Relaxed structures from a DFT study of B on Si's site at the Si core of the basal 90° Shockley partial in SiC (P63mc)

They can include metastable forms and reference structures, such as a clean host or a free molecule. Learned potentials proposed many of the starting structures, and made any amorphous part.

The defect in the dipole's cell (BC448Si447, net moment 1 μB), relaxed in r2SCAN:
896
Lattice="19.5304 -20.1947 -1.4829 17.7455 20.1947 1.5496 0 0 12.3107" pbc="T T T"
C 7.012 -2.981 -0.083
Si 5.334 -2.254 -0.099
C 19.098 -17.97 -0.012
Si 20.898 -17.345 -0.02
C 20.982 -15.451 -0.001
C 15.68 -15.429 0.01
Si 17.456 -14.804 0.008
Si 22.775 -14.826 0.001
C 17.496 -12.91 0.022
C 22.814 -12.919 0.023
Si 15.733 -12.279 0.025
Si 21.041 -12.285 0.023
Si 26.389 -12.311 0.044
C 10.428 -10.424 0.028
C 15.735 -10.399 0.038
C 21.052 -10.389 0.038
C 26.399 -10.393 0.048
Si 13.962 -9.783 0.038
Si 19.272 -9.759 0.04
Si 24.619 -9.744 0.044
C 8.648 -7.956 0.006
Si 10.42 -7.36 0.038
C 31.807 -5.31 0.044
Si 6.935 -4.854 -0.032
Si 28.172 -4.568 0.042
C 33.72 -2.803 0.021
C 28.153 -2.594 0.027
Si 31.943 -2.147 0.022
C 13.941 -7.903 0.052
C 19.25 -7.862 0.054
C 24.615 -7.827 0.053
C 29.971 -7.821 0.053
Si 15.696 -7.26 0.058
Si 21.022 -7.228 0.055
Si 26.398 -7.174 0.054
C 10.413 -5.51 0.06
C 15.645 -5.375 0.077
C 20.968 -5.337 0.067
C 26.381 -5.254 0.06
Si 12.139 -4.82 0.081
Si 17.393 -4.727 0.076
Si 22.736 -4.69 0.067
C 12.085 -2.935 0.125
C 17.279 -2.834 0.092
C 22.614 -2.797 0.075
Si 15.483 -2.219 0.109
Si 20.788 -2.184 0.08
Si 26.203 -2.043 0.107
C 15.258 -0.333 0.134
C 20.56 -0.302 0.084
Si 18.762 0.324 0.094
Si 23.996 0.382 0.116
Si 10.321 -2.409 0.153
Si 13.429 0.278 0.187
C 25.801 -0.163 0.267
C 9.898 -0.575 0.45
C 8.31 -0.559 1.101
Si 7.891 -2.392 1.442
C 2.932 -0.318 1.426
Si 4.76 0.293 1.373
C 4.938 2.184 1.436
Si 6.778 2.769 1.44
Si 18.24 -17.333 1.529
C 23.656 -15.47 1.536
C 18.325 -15.441 1.543
Si 20.108 -14.811 1.542
Si 7.767 -7.353 1.538
C 7.78 -5.497 1.522
C 4.438 -2.876 1.452
Si 2.714 -2.214 1.46
C 34.866 -0.291 1.533
C 29.354 -0.15 1.532
Si 36.676 0.333 1.528
Si 31.297 0.407 1.541
C 6.82 4.678 1.495
Si 10.429 10.442 1.543
C 15.8 12.311 1.536
C 21.1 12.282 1.535
Si 17.585 12.932 1.532
Si 22.872 12.885 1.536
Si 12.24 12.979 1.536
C 17.644 14.825 1.515
C 22.909 14.762 1.514
Si 14.093 15.49 1.518
Si 19.435 15.452 1.508
C 19.554 17.349 1.48
Si 17.81 17.996 1.489
Si 14.827 -14.78 1.552
C 14.854 -12.898 1.562
C 20.15 -12.912 1.559
C 25.488 -12.943 1.576
Si 13.086 -12.281 1.562
Si 18.382 -12.282 1.562
Si 23.712 -12.292 1.567
C 13.086 -10.413 1.572
C 18.388 -10.394 1.576
C 23.725 -10.386 1.579
Si 11.312 -9.812 1.569
Si 16.613 -9.765 1.579
Si 21.942 -9.752 1.58
Si 27.291 -9.743 1.59
C 11.302 -7.949 1.577
C 16.588 -7.875 1.594
C 21.927 -7.849 1.592
C 27.295 -7.815 1.592
Si 13.054 -7.3 1.592
Si 18.352 -7.242 1.596
Si 23.705 -7.207 1.593
Si 29.077 -7.165 1.59
C 13.02 -5.426 1.615
C 18.296 -5.354 1.612
C 23.662 -5.308 1.603
C 29.085 -5.228 1.584
Si 9.543 -4.919 1.601
Si 14.753 -4.753 1.621
Si 20.054 -4.711 1.61
Si 25.442 -4.645 1.602
Si 30.911 -4.646 1.578
C 14.653 -2.859 1.648
C 19.935 -2.818 1.623
C 25.333 -2.753 1.612
C 30.966 -2.735 1.564
Si 18.126 -2.2 1.632
Si 23.469 -2.153 1.617
Si 34.662 -2.184 1.552
Si 29.148 -2.04 1.565
C 17.92 -0.314 1.643
C 23.161 -0.28 1.63
Si 21.389 0.338 1.627
B 26.156 0.592 1.629
C 10.51 2.085 1.645
C 15.937 2.202 1.635
C 21.238 2.231 1.612
C 26.4 2.2 1.597
C 31.555 2.279 1.552
Si 12.304 2.769 1.64
Si 17.7 2.838 1.62
Si 22.974 2.885 1.605
Si 28.134 2.918 1.565
Si 33.342 2.878 1.55
C 12.237 4.673 1.598
C 17.614 4.727 1.596
C 22.915 4.765 1.589
C 28.156 4.798 1.568
Si 8.627 5.289 1.559
Si 14.02 5.332 1.594
Si 19.378 5.366 1.59
Si 24.661 5.423 1.583
Si 29.929 5.419 1.565
C 8.636 7.221 1.553
C 13.991 7.24 1.573
C 19.339 7.258 1.573
C 24.642 7.294 1.574
C 29.944 7.297 1.574
Si 12.204 7.866 1.566
Si 17.558 7.88 1.571
Si 22.869 7.891 1.572
Si 28.176 7.911 1.573
C 12.206 9.78 1.551
C 17.55 9.771 1.555
C 22.857 9.764 1.559
Si 15.776 10.408 1.551
Si 21.089 10.395 1.553
Si 26.397 10.375 1.566
C 9.558 -3.089 1.664
Si 12.869 -2.261 1.673
Si 16.107 0.309 1.664
C 12.579 -0.378 1.755
Si 10.706 0.185 1.888
Si 7.493 0.207 2.749
C 5.62 -0.36 2.882
Si 6.936 -4.854 3.046
C 7.012 -2.98 2.994
Si 5.334 -2.254 2.979
C 32.202 -0.259 3.049
C 25.843 -0.158 3.012
Si 2.072 0.321 2.973
C 7.685 2.106 2.969
C 2.24 2.213 2.995
Si 4.055 2.827 2.984
Si 5.93 5.334 3.035
Si 22.071 15.421 3.044
C 16.891 17.365 3.031
C 19.102 -17.969 3.064
Si 20.901 -17.344 3.056
C 15.689 -15.424 3.087
C 20.983 -15.45 3.076
Si 17.463 -14.8 3.086
Si 22.776 -14.825 3.079
C 17.499 -12.907 3.099
C 22.815 -12.919 3.101
Si 15.735 -12.277 3.102
Si 21.041 -12.284 3.101
Si 26.389 -12.311 3.122
C 10.428 -10.421 3.105
C 15.735 -10.398 3.115
C 21.052 -10.388 3.116
C 26.399 -10.393 3.126
Si 13.962 -9.782 3.114
Si 19.272 -9.758 3.118
Si 24.619 -9.744 3.122
C 8.648 -7.955 3.083
C 13.941 -7.903 3.129
C 19.251 -7.862 3.132
C 24.616 -7.826 3.13
C 29.972 -7.822 3.129
Si 10.42 -7.36 3.115
Si 15.696 -7.259 3.135
Si 21.023 -7.228 3.133
Si 26.399 -7.172 3.132
C 10.413 -5.51 3.138
C 20.969 -5.336 3.146
C 26.383 -5.251 3.136
C 31.81 -5.313 3.112
Si 22.738 -4.688 3.146
Si 28.176 -4.569 3.127
C 33.729 -2.807 3.094
C 28.162 -2.595 3.121
Si 31.956 -2.149 3.092
Si 26.216 -2.037 3.111
Si 24.023 0.382 3.136
Si 34.018 0.35 3.063
C 34.196 2.239 3.082
C 23.854 2.266 3.14
C 28.997 2.386 3.123
Si 9.545 2.693 3.137
Si 25.574 2.939 3.126
Si 30.755 2.939 3.103
C 9.527 4.627 3.116
C 14.935 4.71 3.139
C 20.274 4.738 3.132
C 25.547 4.807 3.11
C 30.805 4.81 3.106
Si 11.32 5.298 3.128
Si 16.709 5.354 3.132
Si 22.029 5.382 3.127
Si 27.299 5.445 3.105
C 11.31 7.221 3.107
C 16.671 7.252 3.113
C 21.995 7.267 3.113
C 27.295 7.311 3.109
Si 9.53 7.868 3.092
Si 14.884 7.873 3.109
Si 20.219 7.883 3.11
Si 25.521 7.904 3.11
C 9.536 9.791 3.082
C 14.882 9.773 3.092
C 20.207 9.767 3.095
C 25.512 9.766 3.105
Si 13.104 10.418 3.087
Si 18.438 10.404 3.091
Si 23.739 10.382 3.096
C 13.126 12.33 3.074
C 18.458 12.299 3.073
C 23.74 12.256 3.079
Si 14.919 12.947 3.071
Si 20.235 12.917 3.07
C 14.974 14.844 3.057
C 20.29 14.807 3.05
Si 16.777 15.467 3.051
C 15.645 -5.375 3.155
Si 12.139 -4.82 3.158
Si 17.393 -4.727 3.155
C 12.085 -2.935 3.203
C 17.279 -2.834 3.172
C 22.62 -2.795 3.161
Si 10.321 -2.409 3.231
Si 15.483 -2.219 3.188
Si 20.793 -2.184 3.164
C 15.257 -0.334 3.215
C 20.572 -0.301 3.177
Si 18.768 0.324 3.181
C 13.245 2.171 3.191
C 18.603 2.216 3.162
Si 15.019 2.818 3.171
Si 20.354 2.852 3.151
Si 13.429 0.278 3.266
Si 28.783 0.547 3.25
C 9.898 -0.575 3.528
C 8.309 -0.559 4.179
C 4.437 -2.876 4.53
Si 7.891 -2.392 4.519
Si 2.713 -2.214 4.537
C 2.93 -0.318 4.502
Si 4.759 0.293 4.45
C 4.938 2.184 4.514
Si 6.778 2.769 4.518
C 18.006 19.892 4.543
Si 18.251 -17.33 4.609
C 23.657 -15.469 4.614
C 18.33 -15.439 4.621
Si 14.835 -14.775 4.629
Si 20.112 -14.81 4.62
C 14.857 -12.894 4.64
C 20.152 -12.911 4.637
Si 13.092 -12.271 4.642
Si 18.383 -12.281 4.64
Si 23.712 -12.292 4.645
Si 11.312 -9.809 4.647
Si 7.767 -7.353 4.616
C 7.78 -5.497 4.599
C 31.013 -2.769 4.643
Si 34.671 -2.186 4.627
Si 29.23 -2.061 4.648
C 34.879 -0.291 4.601
C 29.724 -0.218 4.638
Si 36.683 0.334 4.6
Si 31.467 0.381 4.628
Si 26.686 0.565 4.558
C 31.594 2.273 4.633
Si 33.365 2.884 4.629
Si 28.161 3.034 4.649
C 6.82 4.678 4.572
Si 8.626 5.289 4.637
Si 29.947 5.452 4.646
C 8.636 7.221 4.631
C 24.646 7.29 4.649
Si 12.204 7.866 4.644
Si 17.558 7.88 4.649
Si 22.871 7.89 4.649
Si 28.178 7.915 4.649
C 12.206 9.78 4.628
C 17.55 9.771 4.632
C 22.858 9.763 4.637
Si 10.429 10.441 4.62
Si 15.776 10.408 4.628
Si 21.09 10.395 4.631
Si 26.397 10.376 4.643
C 15.8 12.31 4.612
C 21.1 12.282 4.613
Si 17.585 12.932 4.609
Si 22.872 12.885 4.613
Si 12.241 12.978 4.609
C 17.645 14.825 4.591
C 22.909 14.762 4.591
Si 14.097 15.488 4.593
Si 19.435 15.452 4.584
C 19.554 17.349 4.556
Si 17.81 17.996 4.563
C 25.488 -12.943 4.654
C 13.088 -10.406 4.651
C 18.388 -10.392 4.654
C 23.726 -10.385 4.657
Si 16.613 -9.764 4.657
Si 21.943 -9.75 4.658
Si 27.291 -9.743 4.667
C 11.302 -7.948 4.655
C 16.588 -7.875 4.672
C 21.931 -7.845 4.67
C 27.296 -7.813 4.67
Si 13.054 -7.3 4.67
Si 18.353 -7.241 4.674
Si 23.711 -7.2 4.671
Si 29.081 -7.168 4.667
C 13.02 -5.426 4.693
C 18.296 -5.354 4.689
C 23.673 -5.298 4.68
C 29.097 -5.235 4.661
Si 9.543 -4.92 4.678
Si 14.753 -4.753 4.699
Si 20.055 -4.711 4.689
Si 30.931 -4.664 4.655
Si 25.454 -4.623 4.673
C 9.558 -3.089 4.742
C 14.652 -2.86 4.726
C 19.936 -2.819 4.702
C 25.371 -2.71 4.676
Si 18.128 -2.201 4.711
Si 23.504 -2.149 4.692
C 17.922 -0.316 4.723
C 23.263 -0.272 4.705
Si 16.108 0.309 4.744
Si 21.439 0.343 4.705
C 10.51 2.085 4.723
C 15.938 2.202 4.714
C 21.253 2.231 4.69
C 26.432 2.405 4.67
Si 12.304 2.769 4.718
Si 17.701 2.838 4.698
Si 22.99 2.878 4.683
C 12.236 4.673 4.676
C 17.614 4.727 4.674
C 22.922 4.76 4.667
C 28.179 4.875 4.651
Si 14.02 5.332 4.672
Si 19.379 5.365 4.668
Si 24.669 5.416 4.657
C 13.991 7.24 4.651
C 19.339 7.258 4.651
C 29.954 7.319 4.653
Si 12.868 -2.261 4.751
C 12.578 -0.378 4.833
Si 10.706 0.185 4.966
Si 7.492 0.207 5.827
C 5.619 -0.36 5.96
C 7.684 2.106 6.047
C 19.107 -17.968 6.146
Si 20.903 -17.344 6.136
Si 6.935 -4.854 6.124
C 7.012 -2.98 6.072
Si 5.333 -2.254 6.056
Si 2.073 0.322 6.051
Si 28.951 0.545 6.132
C 2.24 2.214 6.073
Si 4.055 2.827 6.062
Si 5.93 5.335 6.113
Si 14.92 12.945 6.148
Si 20.235 12.918 6.148
C 14.977 14.841 6.132
C 20.29 14.807 6.127
Si 22.071 15.421 6.122
Si 16.779 15.465 6.128
C 16.896 17.363 6.107
C 15.693 -15.422 6.165
C 20.984 -15.449 6.155
Si 17.465 -14.799 6.163
Si 22.777 -14.824 6.157
C 17.5 -12.906 6.177
C 22.815 -12.918 6.179
Si 15.737 -12.275 6.181
Si 21.042 -12.283 6.179
Si 26.389 -12.311 6.199
C 10.428 -10.417 6.184
C 15.736 -10.396 6.193
C 21.053 -10.387 6.194
C 26.399 -10.392 6.203
Si 13.962 -9.78 6.194
Si 19.273 -9.757 6.196
Si 24.62 -9.742 6.199
C 8.647 -7.954 6.161
C 13.941 -7.901 6.207
C 19.252 -7.861 6.21
C 24.618 -7.823 6.208
C 29.974 -7.824 6.208
Si 10.42 -7.36 6.194
Si 15.696 -7.259 6.213
Si 21.025 -7.226 6.211
Si 26.401 -7.167 6.208
C 10.413 -5.51 6.216
C 15.645 -5.375 6.233
C 20.973 -5.334 6.223
C 31.818 -5.321 6.195
C 26.389 -5.241 6.212
Si 12.139 -4.821 6.236
Si 17.393 -4.727 6.232
Si 22.744 -4.684 6.222
Si 28.191 -4.574 6.201
C 17.278 -2.835 6.249
C 22.634 -2.79 6.232
C 33.75 -2.818 6.174
C 28.196 -2.604 6.189
Si 20.804 -2.185 6.237
Si 31.988 -2.154 6.174
Si 26.267 -2.058 6.218
C 20.599 -0.302 6.245
C 32.299 -0.269 6.152
C 25.977 -0.192 6.232
Si 34.069 0.347 6.156
Si 24.121 0.381 6.238
C 18.609 2.215 6.237
C 34.216 2.24 6.163
C 23.878 2.262 6.221
C 29.01 2.398 6.177
Si 9.544 2.693 6.215
Si 15.019 2.818 6.248
Si 20.361 2.851 6.227
Si 30.778 2.946 6.172
Si 25.581 2.961 6.215
C 9.527 4.628 6.194
C 14.935 4.71 6.216
C 20.277 4.737 6.209
C 25.55 4.827 6.201
C 30.814 4.817 6.18
Si 11.32 5.298 6.206
Si 16.709 5.354 6.209
Si 22.033 5.38 6.204
Si 27.3 5.471 6.188
C 11.31 7.222 6.185
C 16.671 7.252 6.19
C 21.997 7.266 6.19
C 27.294 7.329 6.19
Si 9.53 7.868 6.17
Si 14.884 7.873 6.187
Si 20.22 7.883 6.187
Si 25.519 7.909 6.188
C 9.536 9.791 6.159
C 14.882 9.773 6.17
C 20.208 9.767 6.172
C 25.51 9.77 6.182
Si 13.105 10.418 6.164
Si 18.438 10.403 6.168
Si 23.738 10.384 6.174
C 13.126 12.33 6.15
C 18.458 12.299 6.151
C 23.739 12.257 6.157
C 12.084 -2.935 6.281
Si 10.32 -2.409 6.309
Si 15.482 -2.219 6.266
C 15.256 -0.334 6.292
Si 13.428 0.278 6.343
Si 18.782 0.324 6.253
C 13.245 2.171 6.269
C 9.897 -0.575 6.605
C 8.309 -0.559 7.256
Si 4.758 0.293 7.529
C 4.437 -2.876 7.608
Si 7.891 -2.392 7.597
Si 2.713 -2.214 7.616
C 2.928 -0.317 7.583
C 29.724 -0.208 7.632
C 4.937 2.185 7.592
Si 6.777 2.769 7.596
C 19.555 17.349 7.634
Si 17.812 17.995 7.642
C 18.006 19.892 7.623
Si 18.247 -17.331 7.688
C 23.657 -15.47 7.692
C 18.329 -15.44 7.7
Si 14.834 -14.776 7.705
Si 20.11 -14.81 7.698
C 14.857 -12.894 7.717
C 20.151 -12.911 7.715
C 25.488 -12.942 7.731
Si 13.091 -12.273 7.72
Si 18.383 -12.281 7.719
Si 23.712 -12.291 7.723
C 13.087 -10.407 7.73
C 18.389 -10.392 7.733
C 23.726 -10.385 7.735
Si 11.312 -9.81 7.727
Si 16.613 -9.765 7.735
Si 21.943 -9.75 7.735
Si 27.291 -9.741 7.745
C 11.302 -7.948 7.734
C 16.589 -7.875 7.75
C 21.931 -7.845 7.747
C 27.296 -7.81 7.747
Si 7.767 -7.353 7.694
Si 13.053 -7.3 7.748
Si 23.71 -7.2 7.748
Si 29.082 -7.168 7.746
C 7.78 -5.497 7.677
C 29.099 -5.236 7.74
Si 30.933 -4.664 7.733
C 31.019 -2.767 7.718
Si 34.678 -2.187 7.71
Si 29.236 -2.056 7.708
C 34.9 -0.293 7.699
Si 36.693 0.334 7.689
Si 31.477 0.382 7.679
C 31.6 2.275 7.704
Si 33.371 2.885 7.704
Si 28.166 3.03 7.72
C 6.82 4.678 7.65
C 22.924 4.759 7.744
C 28.181 4.875 7.719
Si 8.626 5.289 7.714
Si 14.02 5.332 7.75
Si 19.38 5.365 7.744
Si 24.666 5.429 7.737
Si 29.95 5.454 7.72
C 8.636 7.222 7.708
C 13.991 7.24 7.728
C 19.34 7.258 7.728
C 24.643 7.299 7.729
C 29.955 7.322 7.729
Si 12.204 7.866 7.722
Si 17.559 7.88 7.726
Si 22.87 7.893 7.726
Si 28.179 7.921 7.729
C 12.206 9.779 7.705
C 17.551 9.771 7.71
C 22.856 9.765 7.714
Si 10.43 10.44 7.698
Si 15.776 10.408 7.706
Si 21.089 10.396 7.709
Si 26.396 10.377 7.721
C 15.8 12.31 7.69
C 21.1 12.283 7.691
Si 17.585 12.931 7.687
Si 22.872 12.886 7.691
Si 12.244 12.973 7.689
C 17.645 14.824 7.669
C 22.909 14.763 7.669
Si 14.105 15.481 7.672
Si 19.436 15.452 7.662
Si 18.353 -7.241 7.752
C 13.019 -5.426 7.771
C 18.297 -5.354 7.767
C 23.673 -5.299 7.757
Si 9.543 -4.92 7.756
Si 14.752 -4.753 7.776
Si 20.057 -4.711 7.764
Si 25.455 -4.627 7.756
C 9.558 -3.089 7.819
C 14.652 -2.86 7.803
C 19.94 -2.818 7.775
C 25.375 -2.721 7.764
Si 12.868 -2.261 7.829
Si 18.13 -2.201 7.785
Si 23.51 -2.148 7.769
C 17.928 -0.316 7.794
C 23.277 -0.269 7.78
Si 16.11 0.309 7.818
Si 21.451 0.342 7.778
C 10.509 2.085 7.801
C 15.94 2.202 7.79
C 21.257 2.23 7.766
C 26.436 2.393 7.763
Si 12.304 2.769 7.795
Si 17.703 2.837 7.774
Si 22.995 2.874 7.76
C 12.236 4.673 7.753
C 17.615 4.726 7.751
C 12.577 -0.378 7.91
Si 26.697 0.55 7.909
Si 10.705 0.185 8.043
Si 7.492 0.207 8.905
C 5.619 -0.36 9.038
C 7.012 -2.98 9.15
Si 5.333 -2.254 9.134
Si 2.072 0.322 9.135
Si 28.853 0.549 9.065
C 7.685 2.106 9.124
Si 4.055 2.827 9.141
C 19.099 -17.969 9.226
Si 20.899 -17.345 9.215
C 20.982 -15.45 9.234
C 15.686 -15.426 9.242
Si 17.46 -14.802 9.241
Si 22.775 -14.825 9.235
C 8.648 -7.955 9.239
Si 6.935 -4.854 9.201
C 32.267 -0.266 9.23
Si 34.051 0.348 9.236
C 2.24 2.214 9.153
C 34.209 2.24 9.242
C 29.012 2.4 9.239
Si 30.771 2.945 9.243
Si 5.93 5.335 9.191
Si 9.53 7.868 9.248
C 9.536 9.792 9.237
C 14.882 9.773 9.248
Si 13.105 10.417 9.243
Si 18.438 10.404 9.246
C 13.127 12.328 9.231
C 18.457 12.3 9.229
C 23.739 12.257 9.235
Si 14.921 12.943 9.228
Si 20.234 12.918 9.226
C 14.979 14.839 9.214
C 20.289 14.807 9.206
Si 22.07 15.421 9.2
Si 16.781 15.464 9.207
C 16.901 17.361 9.188
C 17.498 -12.908 9.255
C 22.814 -12.919 9.257
Si 15.734 -12.277 9.259
Si 21.041 -12.284 9.257
Si 26.389 -12.311 9.277
C 10.427 -10.422 9.263
C 15.735 -10.398 9.272
C 21.053 -10.388 9.271
C 26.399 -10.392 9.28
Si 13.961 -9.783 9.273
Si 19.273 -9.758 9.274
Si 24.62 -9.742 9.277
C 13.941 -7.903 9.286
C 19.252 -7.861 9.288
C 24.617 -7.824 9.286
C 29.973 -7.823 9.287
Si 10.42 -7.36 9.272
Si 15.696 -7.26 9.291
Si 21.024 -7.226 9.288
Si 26.399 -7.168 9.288
C 10.413 -5.51 9.294
C 15.645 -5.376 9.31
C 20.972 -5.334 9.3
C 31.816 -5.319 9.276
C 26.385 -5.243 9.294
Si 12.139 -4.821 9.314
Si 17.393 -4.727 9.309
Si 22.743 -4.685 9.298
Si 28.184 -4.571 9.275
C 17.279 -2.835 9.324
C 22.631 -2.79 9.306
C 33.743 -2.815 9.253
C 28.18 -2.598 9.257
Si 15.483 -2.219 9.342
Si 20.801 -2.185 9.312
Si 31.978 -2.153 9.253
Si 26.236 -2.061 9.323
C 20.593 -0.301 9.314
Si 18.778 0.324 9.326
C 13.245 2.171 9.345
C 18.607 2.216 9.313
C 23.868 2.262 9.307
Si 9.544 2.693 9.292
Si 15.019 2.818 9.325
Si 20.359 2.851 9.302
Si 25.57 2.97 9.296
C 9.527 4.628 9.271
C 14.935 4.71 9.293
C 20.276 4.738 9.285
C 25.546 4.831 9.279
C 30.814 4.817 9.254
Si 11.32 5.298 9.283
Si 16.709 5.354 9.286
Si 22.032 5.381 9.28
Si 27.299 5.467 9.263
C 11.31 7.222 9.262
C 16.671 7.252 9.267
C 21.996 7.267 9.267
C 27.294 7.326 9.266
Si 14.885 7.873 9.264
Si 20.22 7.883 9.265
Si 25.519 7.908 9.268
C 20.207 9.767 9.25
C 25.51 9.769 9.261
Si 23.738 10.384 9.251
C 12.084 -2.935 9.358
Si 10.321 -2.409 9.386
C 15.257 -0.334 9.366
C 25.864 -0.209 9.431
Si 13.429 0.278 9.42
Si 24.068 0.374 9.351
C 9.898 -0.575 9.683
C 8.31 -0.559 10.334
Si 4.759 0.293 10.607
C 4.438 -2.876 10.686
Si 7.891 -2.392 10.675
Si 2.714 -2.214 10.695
C 2.932 -0.318 10.661
C 29.617 -0.196 10.656
Si 31.399 0.385 10.737
C 4.938 2.184 10.67
Si 6.778 2.769 10.674
C 6.82 4.678 10.728
C 17.645 14.825 10.749
C 22.909 14.762 10.747
Si 19.435 15.452 10.741
C 19.555 17.349 10.714
Si 17.811 17.996 10.723
C 18.006 19.892 10.711
Si 18.236 -17.334 10.766
C 23.656 -15.47 10.769
C 18.323 -15.442 10.778
Si 14.825 -14.782 10.784
Si 20.107 -14.812 10.776
C 14.853 -12.899 10.796
C 20.15 -12.912 10.793
C 25.488 -12.943 10.809
Si 13.086 -12.282 10.799
Si 18.381 -12.283 10.796
Si 23.712 -12.292 10.8
C 13.086 -10.413 10.809
C 18.388 -10.394 10.81
C 23.725 -10.386 10.812
Si 11.312 -9.812 10.804
Si 16.613 -9.765 10.813
Si 21.943 -9.751 10.813
Si 27.291 -9.743 10.822
C 11.302 -7.949 10.811
C 16.589 -7.876 10.827
C 21.929 -7.846 10.825
C 27.295 -7.814 10.825
Si 7.767 -7.353 10.771
Si 13.053 -7.3 10.826
Si 18.352 -7.242 10.829
Si 23.708 -7.203 10.826
Si 29.079 -7.166 10.824
C 7.78 -5.497 10.755
C 13.02 -5.426 10.849
C 18.296 -5.354 10.844
C 23.668 -5.302 10.836
C 29.091 -5.232 10.817
Si 9.543 -4.92 10.834
Si 20.055 -4.711 10.841
Si 30.923 -4.659 10.811
Si 25.448 -4.631 10.842
C 19.936 -2.818 10.85
C 30.996 -2.76 10.794
Si 34.665 -2.185 10.79
Si 29.204 -2.051 10.776
C 34.866 -0.29 10.787
Si 36.677 0.334 10.772
C 21.244 2.231 10.845
C 31.582 2.273 10.778
C 26.424 2.401 10.835
Si 22.981 2.881 10.838
Si 33.355 2.881 10.78
Si 28.162 3.02 10.784
C 12.237 4.673 10.831
C 17.614 4.726 10.828
C 22.919 4.762 10.822
C 28.177 4.866 10.793
Si 8.627 5.289 10.792
Si 14.021 5.332 10.827
Si 19.379 5.365 10.821
Si 24.665 5.42 10.821
Si 29.945 5.448 10.794
C 8.636 7.222 10.786
C 13.992 7.24 10.806
C 19.339 7.258 10.806
C 24.644 7.292 10.81
C 29.953 7.316 10.805
Si 12.204 7.866 10.8
Si 17.558 7.88 10.804
Si 22.87 7.891 10.805
Si 28.178 7.913 10.809
C 12.206 9.78 10.784
C 17.55 9.771 10.788
C 22.857 9.763 10.792
Si 10.429 10.441 10.776
Si 15.776 10.408 10.785
Si 21.089 10.395 10.786
Si 26.397 10.376 10.799
C 15.8 12.31 10.77
C 21.1 12.282 10.768
Si 17.585 12.932 10.766
Si 22.872 12.885 10.769
Si 12.243 12.974 10.768
Si 14.102 15.483 10.751
Si 14.753 -4.753 10.854
C 9.558 -3.089 10.897
C 14.653 -2.86 10.88
C 25.354 -2.723 10.862
Si 12.869 -2.261 10.906
Si 18.127 -2.2 10.861
Si 23.487 -2.151 10.852
C 17.921 -0.315 10.868
C 23.215 -0.275 10.872
Si 16.108 0.309 10.893
Si 21.414 0.341 10.861
C 10.51 2.085 10.878
C 15.938 2.202 10.866
Si 12.304 2.769 10.873
Si 17.7 2.838 10.85
C 12.579 -0.378 10.987
Si 10.706 0.185 11.121
Si 26.602 0.56 11.055
Si 7.493 0.207 11.983
C 5.621 -0.36 12.116
Si 28.753 0.543 12.128
Si 2.072 0.321 12.21
C 7.685 2.106 12.202
C 2.239 2.213 12.23
Si 4.055 2.827 12.218
C 32.16 -0.255 12.321
Si 33.997 0.351 12.32
C 34.19 2.239 12.322
C 28.993 2.379 12.308
Si 30.749 2.936 12.317
C 9.528 4.628 12.349
C 30.803 4.807 12.331
Si 5.93 5.334 12.268
Si 27.299 5.442 12.346
C 11.31 7.222 12.34
C 16.671 7.252 12.345
C 21.994 7.268 12.345
C 27.295 7.308 12.347
Si 9.53 7.868 12.326
Si 14.884 7.873 12.342
Si 20.219 7.883 12.342
Si 25.521 7.904 12.346
C 9.536 9.792 12.315
C 14.882 9.773 12.326
C 20.207 9.767 12.328
C 25.512 9.766 12.338
Si 13.104 10.418 12.321
Si 18.438 10.404 12.324
Si 23.739 10.382 12.329
C 13.126 12.331 12.31
C 18.458 12.299 12.307
C 23.74 12.256 12.312
Si 14.92 12.946 12.307
Si 20.235 12.918 12.304
C 14.975 14.843 12.294
C 20.29 14.807 12.284
Si 22.071 15.421 12.278
Si 16.778 15.466 12.286
C 16.892 17.365 12.268
C 13.245 2.171 12.423
C 18.601 2.216 12.392
C 23.848 2.268 12.381
Si 9.545 2.693 12.37
Si 15.019 2.818 12.403
Si 20.351 2.853 12.381
Si 25.569 2.942 12.38
C 14.935 4.71 12.371
C 20.273 4.739 12.363
C 25.545 4.809 12.367
Si 11.32 5.298 12.361
Si 16.709 5.353 12.364
Si 22.027 5.383 12.358
C 18.005 19.892 13.784
